Simulation summary

CaTbCuSe3 [No. 63]
functional: r2SCAN meta-GGA
remark: 4f levels left out
computed VBM–CBM gap: 1.27 eV